Calculated properties

r²SCAN+rVV10 predicts that As$_2$O$_2$Cl$_6$ (P2$_1$/c, no. 14) has a mean atoms-in-molecules (AIM) charge on As of 2.25 e, a mean atoms-in-molecules (AIM) charge on O of -1.09 e and a mean atoms-in-molecules (AIM) charge on Cl of -0.39 e.

r²SCAN gives K2PbSc2O6 (C2/m) a mean atoms-in-molecules (AIM) charge on K of 0.85 e, a mean atoms-in-molecules (AIM) charge on Pb of 2.03 e, a mean atoms-in-molecules (AIM) charge on Sc of 2.09 e and a mean atoms-in-molecules (AIM) charge on O of -1.32 e.

r²SCAN+rVV10 gives silver indium selenide (P3m1, no. 156) a mean atoms-in-molecules (AIM) charge on Ag of 0.31 e, a mean atoms-in-molecules (AIM) charge on In of 1.09 e and a mean atoms-in-molecules (AIM) charge on Se of -0.70 e.

r²SCAN predicts that Cs$_2$KRh(CN)$_6$ (P2$_1$/c, no. 14) has a mean atoms-in-molecules (AIM) charge on Cs of 0.91 e, a mean atoms-in-molecules (AIM) charge on K of 0.89 e, a mean atoms-in-molecules (AIM) charge on Rh of 0.99 e, a mean atoms-in-molecules (AIM) charge on C of 0.86 e and a mean atoms-in-molecules (AIM) charge on N of -1.47 e.

r²SCAN gives YRh$_4$In$_6$ (I-42m, no. 121) a mean atoms-in-molecules (AIM) charge on Y of 1.71 e, a mean atoms-in-molecules (AIM) charge on Rh of -0.97 e and a mean atoms-in-molecules (AIM) charge on In of 0.36 e.

r²SCAN predicts that TiTaZn$_2$ (P4/mmm, no. 123) has a mean atoms-in-molecules (AIM) charge on Ti of 1.03 e, a mean atoms-in-molecules (AIM) charge on Ta of 0.53 e and a mean atoms-in-molecules (AIM) charge on Zn of -0.78 e.

r²SCAN predicts that ordered Ba$_{0.5}$Ca$_{0.5}$RhN (P-4m2, no. 115) has a mean atoms-in-molecules (AIM) charge on Ba of 1.33 e, a mean atoms-in-molecules (AIM) charge on Ca of 1.46 e, a mean atoms-in-molecules (AIM) charge on Rh of -0.11 e and a mean atoms-in-molecules (AIM) charge on N of -1.29 e.

r²SCAN+rVV10 gives TiSnS$_4$ (C2/m, no. 12) a mean atoms-in-molecules (AIM) charge on Ti of 1.90 e, a mean atoms-in-molecules (AIM) charge on Sn of 1.71 e and a mean atoms-in-molecules (AIM) charge on S of -0.90 e.

r²SCAN predicts that Zr$_3$Cu$_4$Sn$_4$ (I-42m, no. 121) has a mean atoms-in-molecules (AIM) charge on Zr of 1.52 e, a mean atoms-in-molecules (AIM) charge on Cu of -0.79 e and a mean atoms-in-molecules (AIM) charge on Sn of -0.35 e.

r²SCAN predicts that Sc$_3$Cu$_4$Zn$_2$ (C2/m, no. 12) has a mean atoms-in-molecules (AIM) charge on Sc of 1.54 e, a mean atoms-in-molecules (AIM) charge on Cu of -0.88 e and a mean atoms-in-molecules (AIM) charge on Zn of -0.56 e.

r²SCAN gives YPd$_7$Bi$_2$ (I4/mmm, no. 139) a mean atoms-in-molecules (AIM) charge on Y of 1.74 e, a mean atoms-in-molecules (AIM) charge on Pd of -0.40 e and a mean atoms-in-molecules (AIM) charge on Bi of 0.52 e.

r²SCAN+rVV10 predicts that Au2RuBr6 (C2/c) has a mean atoms-in-molecules (AIM) charge on Au of 0.23 e, a mean atoms-in-molecules (AIM) charge on Ru of 1.02 e and a mean atoms-in-molecules (AIM) charge on Br of -0.25 e.